Relaxed structures from a DFT study of Si on In's site at the In core of the Lomer edge dislocation in InP (F-43m)

They can include metastable forms and reference structures, such as a clean host or a free molecule. Learned potentials proposed many of the starting structures, and made any amorphous part.

The defect in the dipole's cell (In279P280Si, charge +3), relaxed in r2SCAN:
560
Lattice="20.6708 -20.9767 -2.0937 20.6722 20.9767 2.0832 0 0 16.707" pbc="T T T"
P 11.022 -5.406 -0.214
In 8.957 -6.88 -0.055
In 13.086 -6.88 -0.055
In 20.698 -18.757 -0.007
P 22.86 -17.256 -0.007
P 18.726 -17.203 -0.005
In 21.265 -12.774 -0.006
In 25.402 -12.803 -0.005
In 17.211 -12.649 -0.001
In 13.135 -12.462 -0.003
P 23.35 -11.265 -0.005
P 27.554 -11.345 -0.007
P 19.283 -11.202 -0.004
P 11.022 -11.112 0
P 15.229 -11.101 -0.001
In 17.211 -6.843 -0.003
In 21.212 -6.743 -0.007
In 25.362 -6.734 -0.007
In 29.584 -6.647 -0.007
In 33.803 -6.647 -0.008
P 6.919 -5.441 0.007
P 15.124 -5.441 0.005
P 19.129 -5.225 -0.007
P 23.238 -5.222 -0.006
P 27.416 -5.172 -0.007
P 35.972 -5.172 -0.009
P 31.694 -5.057 -0.007
In 9.659 -1.25 -0.007
In 12.384 -1.251 -0.007
In 1.557 -0.763 0.001
In 5.71 -0.838 0.007
In 16.333 -0.838 0.004
In 20.487 -0.763 -0.004
In 24.692 -0.733 -0.006
In 38.696 -0.732 -0.01
In 28.97 -0.646 -0.008
In 34.417 -0.646 -0.009
P 8.95 -8.282 2.039
P 13.093 -8.282 2.039
In 11.022 -4.113 2.024
P 20.222 -20.199 2.084
In 23.123 -15.779 2.08
In 19.001 -15.74 2.084
P 25.289 -14.322 2.08
P 21.11 -14.247 2.083
P 17.115 -14.077 2.087
In 19.301 -9.759 2.084
In 23.37 -9.763 2.083
In 27.551 -9.793 2.081
In 11.022 -9.697 2.073
In 15.199 -9.669 2.063
P 17.27 -8.256 2.084
P 25.452 -8.255 2.081
P 21.315 -8.221 2.081
P 29.621 -8.203 2.081
In 7.029 -4.018 2.088
In 15.015 -4.018 2.087
In 18.922 -3.768 2.084
In 23.029 -3.739 2.083
In 27.268 -3.66 2.082
In 36.119 -3.66 2.08
In 31.694 -3.507 2.081
P 9.057 -2.597 2.073
P 12.987 -2.597 2.072
P 5.237 -2.279 2.087
P 16.806 -2.278 2.084
P 20.891 -2.216 2.083
P 25.052 -2.202 2.083
P 38.335 -2.202 2.079
P 29.366 -2.112 2.082
P 34.021 -2.112 2.08
In 8.517 2.007 2.061
In 13.527 2.007 2.06
In 4.208 2.189 2.083
In 17.836 2.188 2.079
In 22.017 2.219 2.081
In 26.105 2.252 2.082
In 37.283 2.252 2.079
In 29.917 2.759 2.081
In 33.47 2.758 2.081
P 11.022 3.206 2.078
P 6.471 3.598 2.076
P 15.573 3.598 2.074
P 19.855 3.72 2.082
P 23.989 3.773 2.083
P 27.811 4.073 2.082
P 35.577 4.073 2.081
P 31.694 4.473 2.082
In 8.946 8.023 2.085
In 13.099 8.023 2.084
In 17.314 8.173 2.085
In 21.451 8.203 2.083
In 25.505 8.328 2.084
In 29.58 8.514 2.081
P 11.022 9.613 2.086
P 15.161 9.632 2.085
P 19.365 9.711 2.085
P 23.432 9.775 2.083
P 27.487 9.876 2.084
In 25.505 14.134 2.083
In 17.354 14.242 2.084
In 21.504 14.234 2.082
P 19.477 15.755 2.083
P 23.587 15.751 2.08
P 11.022 -5.553 4.109
In 9.657 -1.179 4.106
In 12.387 -1.179 4.106
In 27.517 11.307 4.148
In 20.696 -18.754 4.171
P 22.859 -17.252 4.17
P 18.724 -17.199 4.175
In 21.263 -12.773 4.171
In 25.404 -12.809 4.17
In 17.197 -12.633 4.166
In 13.131 -12.446 4.169
P 23.352 -11.269 4.17
P 27.555 -11.348 4.169
P 19.281 -11.2 4.173
P 11.022 -11.086 4.166
P 15.218 -11.074 4.155
In 8.944 -6.934 4.16
In 13.1 -6.934 4.159
In 17.212 -6.843 4.172
In 21.217 -6.747 4.171
In 25.366 -6.736 4.17
In 29.585 -6.648 4.169
In 33.802 -6.648 4.168
P 6.927 -5.45 4.163
P 15.117 -5.45 4.162
P 19.135 -5.23 4.17
P 23.243 -5.225 4.17
P 27.418 -5.173 4.169
P 35.969 -5.173 4.168
P 31.694 -5.058 4.168
In 1.55 -0.761 4.174
In 5.697 -0.839 4.165
In 16.346 -0.839 4.162
In 20.494 -0.761 4.17
In 24.695 -0.732 4.171
In 38.692 -0.732 4.167
In 28.972 -0.645 4.17
In 34.416 -0.645 4.169
P 7.923 0.618 4.162
P 14.121 0.618 4.16
P 3.743 0.745 4.174
P 18.3 0.745 4.17
P 22.493 0.778 4.172
P 26.704 0.834 4.172
P 36.684 0.835 4.168
P 30.577 1.381 4.17
P 32.81 1.381 4.17
In 11.022 4.827 4.157
In 6.665 5.1 4.168
In 15.38 5.1 4.166
In 19.592 5.198 4.169
In 23.715 5.237 4.172
In 27.696 5.504 4.171
In 35.692 5.504 4.169
In 31.694 5.822 4.17
P 8.921 6.447 4.171
P 13.123 6.447 4.17
P 17.426 6.655 4.171
P 21.605 6.729 4.171
P 25.601 6.9 4.172
P 29.589 7.134 4.172
P 33.798 7.134 4.171
In 11.023 11.178 4.174
In 15.165 11.183 4.173
In 19.347 11.214 4.173
In 23.414 11.217 4.171
P 17.264 12.721 4.172
P 25.446 12.721 4.17
P 13.095 12.774 4.174
P 21.401 12.755 4.17
In 19.687 17.238 4.172
In 23.793 17.209 4.171
P 21.824 18.761 4.171
In 7.012 -4.047 6.246
In 15.032 -4.047 6.245
P 9.111 -2.653 6.16
P 12.933 -2.653 6.16
In 8.533 2.03 6.223
In 13.512 2.03 6.222
In 17.834 2.199 6.248
P 27.498 9.903 6.24
P 20.22 -20.197 6.26
In 23.123 -15.779 6.26
In 18.992 -15.728 6.261
P 25.289 -14.321 6.262
P 21.109 -14.246 6.26
P 17.106 -14.059 6.261
In 19.305 -9.757 6.261
In 23.373 -9.765 6.258
In 27.553 -9.794 6.257
In 11.022 -9.703 6.262
In 15.223 -9.699 6.258
P 8.925 -8.324 6.255
P 13.119 -8.324 6.254
P 17.273 -8.255 6.262
P 25.454 -8.256 6.258
P 21.32 -8.223 6.259
P 29.622 -8.204 6.257
In 11.022 -4.253 6.266
In 18.922 -3.772 6.257
In 23.029 -3.742 6.258
In 27.268 -3.661 6.258
In 36.119 -3.662 6.256
In 31.694 -3.508 6.257
P 5.249 -2.278 6.257
P 16.794 -2.278 6.255
P 20.888 -2.217 6.257
P 25.05 -2.204 6.259
P 38.336 -2.203 6.255
P 29.366 -2.113 6.258
P 34.021 -2.113 6.256
In 4.211 2.199 6.251
In 22.019 2.223 6.259
In 26.107 2.255 6.26
In 37.281 2.255 6.256
In 29.918 2.761 6.259
In 33.47 2.761 6.259
P 11.022 3.224 6.254
P 6.476 3.604 6.267
P 15.568 3.604 6.265
P 19.856 3.725 6.26
P 23.991 3.777 6.263
P 27.812 4.077 6.261
P 35.576 4.077 6.26
P 31.694 4.476 6.26
In 8.947 8.019 6.261
In 13.098 8.019 6.26
In 17.312 8.167 6.261
In 21.453 8.203 6.26
In 25.518 8.344 6.252
In 29.585 8.53 6.254
P 11.022 9.61 6.262
P 15.16 9.628 6.261
P 19.364 9.707 6.26
P 23.435 9.777 6.26
In 25.504 14.134 6.258
In 17.351 14.24 6.261
In 21.499 14.23 6.259
P 23.581 15.746 6.258
P 19.473 15.752 6.26
In 20.698 -18.755 8.349
P 22.862 -17.254 8.35
P 18.725 -17.2 8.346
In 21.262 -12.772 8.348
In 25.4 -12.802 8.347
P 23.348 -11.265 8.348
P 27.554 -11.345 8.347
P 19.279 -11.2 8.349
In 17.209 -6.838 8.347
In 21.217 -6.748 8.348
In 25.365 -6.737 8.346
In 29.585 -6.648 8.345
In 33.802 -6.648 8.345
P 6.933 -5.437 8.348
P 15.111 -5.438 8.346
P 19.134 -5.229 8.348
P 23.242 -5.225 8.347
P 27.417 -5.173 8.346
P 35.97 -5.174 8.344
P 31.694 -5.058 8.345
In 9.09 -1.528 8.345
In 12.953 -1.527 8.344
In 5.629 -0.837 8.35
In 16.416 -0.837 8.347
In 20.508 -0.768 8.348
In 24.697 -0.733 8.347
In 38.69 -0.733 8.344
In 28.972 -0.646 8.346
In 34.415 -0.646 8.345
P 18.324 0.772 8.349
P 22.495 0.779 8.348
P 26.704 0.833 8.348
P 36.683 0.834 8.344
P 30.577 1.38 8.346
P 32.81 1.379 8.345
In 19.593 5.198 8.35
In 23.724 5.249 8.348
In 27.699 5.513 8.346
In 35.688 5.513 8.345
In 31.694 5.831 8.345
P 21.606 6.73 8.349
P 25.609 6.918 8.347
P 29.591 7.148 8.346
P 33.797 7.148 8.345
In 11.023 11.177 8.35
In 15.164 11.182 8.349
In 19.343 11.211 8.348
In 23.411 11.22 8.348
In 27.493 11.277 8.343
P 17.262 12.72 8.349
P 25.443 12.722 8.347
P 13.094 12.773 8.35
P 21.396 12.754 8.347
In 19.687 17.235 8.348
In 23.794 17.205 8.345
P 21.828 18.76 8.345
In 17.196 -12.632 8.355
In 13.131 -12.447 8.353
P 11.022 -11.087 8.357
P 15.217 -11.072 8.364
In 8.925 -6.955 8.357
In 13.119 -6.954 8.356
P 11.022 -5.589 8.392
In 1.537 -0.768 8.353
P 7.946 0.649 8.354
P 14.099 0.65 8.353
P 3.72 0.772 8.353
In 11.022 4.826 8.353
In 6.667 5.104 8.357
In 15.378 5.104 8.355
P 8.923 6.448 8.353
P 13.121 6.447 8.352
P 17.427 6.655 8.353
P 20.226 -20.201 10.437
In 23.123 -15.777 10.438
In 19 -15.738 10.436
P 25.286 -14.316 10.434
P 21.109 -14.247 10.436
P 17.113 -14.075 10.435
In 19.3 -9.758 10.436
In 23.368 -9.761 10.436
In 27.551 -9.792 10.435
In 11.022 -9.701 10.449
P 17.268 -8.254 10.435
P 25.451 -8.254 10.436
P 21.313 -8.22 10.438
P 29.621 -8.202 10.435
In 7.001 -4.051 10.447
In 15.042 -4.051 10.445
In 18.924 -3.774 10.438
In 23.029 -3.742 10.436
In 27.267 -3.661 10.435
In 36.12 -3.662 10.433
In 31.694 -3.508 10.434
P 5.245 -2.278 10.444
P 16.798 -2.278 10.441
P 20.888 -2.217 10.439
P 25.05 -2.204 10.436
P 38.337 -2.204 10.432
P 29.366 -2.114 10.435
P 34.022 -2.114 10.433
In 22.018 2.222 10.437
In 26.106 2.254 10.435
In 37.282 2.255 10.431
In 29.918 2.761 10.433
In 33.47 2.761 10.432
P 6.485 3.592 10.446
P 15.559 3.592 10.444
P 19.853 3.722 10.439
P 23.99 3.776 10.434
P 27.811 4.077 10.432
P 35.576 4.077 10.431
P 31.694 4.476 10.431
In 8.947 8.024 10.441
In 13.098 8.024 10.44
In 17.315 8.174 10.438
In 21.454 8.204 10.437
In 25.52 8.345 10.441
In 29.584 8.529 10.437
P 11.022 9.614 10.44
P 15.161 9.631 10.438
P 19.367 9.711 10.438
P 23.436 9.777 10.435
P 27.499 9.904 10.449
In 25.507 14.139 10.433
In 17.351 14.24 10.437
In 21.499 14.229 10.436
P 23.582 15.748 10.435
P 19.474 15.752 10.437
In 15.202 -9.675 10.46
P 8.948 -8.286 10.485
P 13.095 -8.286 10.484
In 11.022 -4.223 10.493
P 9.094 -2.649 10.54
P 12.949 -2.649 10.538
In 8.541 2.011 10.491
In 13.504 2.011 10.49
In 4.214 2.196 10.455
In 17.831 2.195 10.451
P 11.022 3.219 10.453
In 20.698 -18.756 12.526
P 22.859 -17.255 12.524
P 18.726 -17.203 12.524
In 21.265 -12.773 12.525
In 25.401 -12.802 12.523
In 17.21 -12.648 12.524
In 13.134 -12.461 12.527
P 23.35 -11.265 12.523
P 27.554 -11.344 12.524
P 19.282 -11.201 12.525
P 11.022 -11.108 12.527
P 15.228 -11.1 12.527
In 17.216 -6.85 12.527
In 21.212 -6.744 12.528
In 25.362 -6.735 12.525
In 29.584 -6.647 12.523
In 33.803 -6.647 12.522
P 6.92 -5.449 12.535
P 15.123 -5.448 12.533
P 19.127 -5.225 12.531
P 23.238 -5.222 12.526
P 27.415 -5.172 12.524
P 35.972 -5.173 12.522
P 31.694 -5.058 12.522
In 1.553 -0.762 12.532
In 5.698 -0.841 12.535
In 16.345 -0.841 12.533
In 20.491 -0.762 12.527
In 24.693 -0.733 12.524
In 38.695 -0.732 12.52
In 28.971 -0.646 12.523
In 34.417 -0.646 12.521
P 3.747 0.742 12.534
P 18.297 0.742 12.53
P 22.489 0.775 12.525
P 26.702 0.833 12.523
P 36.686 0.833 12.52
P 30.577 1.38 12.521
P 32.81 1.38 12.521
In 11.022 4.836 12.54
In 6.662 5.111 12.529
In 15.383 5.111 12.527
In 19.593 5.199 12.527
In 23.716 5.238 12.523
In 27.697 5.505 12.522
In 35.691 5.505 12.521
In 31.694 5.822 12.521
P 8.921 6.452 12.53
P 13.124 6.452 12.529
P 17.43 6.66 12.525
P 21.606 6.73 12.525
P 25.602 6.901 12.521
P 29.589 7.135 12.52
P 33.798 7.135 12.519
In 11.023 11.179 12.528
In 15.165 11.184 12.527
In 19.348 11.215 12.526
In 23.415 11.218 12.523
In 27.513 11.301 12.545
P 17.265 12.722 12.527
P 25.448 12.723 12.521
P 13.095 12.775 12.527
P 21.402 12.757 12.527
In 19.687 17.235 12.525
In 23.792 17.203 12.525
P 21.828 18.76 12.527
In 8.951 -6.9 12.588
In 13.092 -6.9 12.587
In 9.663 -1.205 12.595
In 12.38 -1.205 12.595
P 7.934 0.591 12.564
P 14.11 0.591 12.563
P 11.021 -5.431 12.753
P 20.227 -20.203 14.612
In 23.123 -15.779 14.613
In 19.001 -15.739 14.613
P 25.283 -14.313 14.612
P 21.11 -14.247 14.613
P 17.115 -14.076 14.615
In 19.307 -9.761 14.614
In 23.372 -9.763 14.613
In 27.551 -9.792 14.612
In 11.022 -9.725 14.619
In 15.233 -9.711 14.618
P 8.923 -8.35 14.625
P 13.12 -8.35 14.624
P 17.275 -8.259 14.617
P 25.453 -8.254 14.612
P 21.318 -8.222 14.614
P 29.621 -8.202 14.611
In 7.085 -4.054 14.625
Si 11.021 -4.117 14.619
In 14.958 -4.054 14.624
In 18.871 -3.764 14.617
In 23.008 -3.737 14.614
In 27.26 -3.66 14.612
In 36.127 -3.66 14.61
In 31.694 -3.508 14.611
P 9.243 -2.769 14.62
P 12.8 -2.77 14.619
P 5.321 -2.286 14.622
P 16.722 -2.286 14.62
P 20.854 -2.222 14.614
P 25.037 -2.205 14.612
P 38.35 -2.205 14.609
P 29.362 -2.114 14.611
P 34.025 -2.114 14.61
In 8.515 2.038 14.631
In 13.529 2.038 14.63
In 4.209 2.192 14.622
In 17.836 2.192 14.618
In 22.017 2.22 14.614
In 26.105 2.252 14.612
In 37.283 2.253 14.608
In 29.917 2.759 14.61
In 33.47 2.758 14.61
P 11.022 3.219 14.618
P 6.464 3.613 14.618
P 15.58 3.612 14.616
P 19.856 3.722 14.614
P 23.99 3.773 14.612
P 27.811 4.073 14.61
P 35.576 4.073 14.609
P 31.694 4.473 14.609
In 8.946 8.025 14.619
In 13.099 8.025 14.618
In 17.314 8.174 14.614
In 21.451 8.204 14.613
In 25.505 8.328 14.61
In 29.581 8.515 14.612
P 11.022 9.614 14.616
P 15.162 9.632 14.615
P 19.366 9.712 14.614
P 23.434 9.776 14.611
P 27.488 9.877 14.612
In 25.499 14.126 14.613
In 17.354 14.242 14.615
In 21.504 14.233 14.616
P 19.478 15.755 14.616
P 23.589 15.751 14.618
P 7.949 0.582 16.68
P 14.094 0.581 16.679
P 3.75 0.74 16.704
P 18.294 0.739 16.7
P 22.488 0.773 16.7
P 26.702 0.832 16.7
P 36.686 0.833 16.697
P 30.577 1.379 16.699
P 32.81 1.379 16.699
In 11.022 4.826 16.707
In 6.658 5.115 16.706
In 15.386 5.114 16.704
In 19.593 5.198 16.702
In 23.715 5.237 16.701
In 27.694 5.502 16.699
In 35.693 5.502 16.698
In 31.694 5.82 16.699
P 13.123 6.45 16.704
P 8.921 6.45 16.705
P 17.433 6.664 16.703
P 21.606 6.729 16.701
P 25.601 6.901 16.7
P 29.589 7.131 16.699
P 33.799 7.131 16.698
In 11.023 11.179 16.705
In 15.165 11.185 16.704
In 19.344 11.213 16.703
In 23.409 11.216 16.701
In 27.482 11.266 16.703
P 17.263 12.722 16.703
P 25.44 12.718 16.702
P 13.094 12.775 16.704
P 21.398 12.755 16.702
In 19.709 17.24 16.703
In 23.845 17.213 16.704
P 21.862 18.755 16.702
